formula; theory; work of separation [J/m²]; shortest distance across [Å]; interface dipole [eV]
LiF(100) [Fm3̄m] on a SrTiN₂(001) [P4/nmm] substrate; r2SCAN+rVV10; 0.613; 2.10; 0.390
GaSb(110) [F4̄3m] on a BaS(100) [Fm3̄m] substrate; r2SCAN+rVV10; 0.324; 2.41; 1.51
LiCl(100) [Fm3̄m] on a PbSe(110) [Fm3̄m] substrate; r2SCAN+rVV10; 0.277; 2.85; 0.166
LaAlO₃(101̄4) [R3̄c] on a SrTiO₃(110) [Pm3̄m] substrate; r2SCAN+rVV10; 3.46; 1.90; 0.0289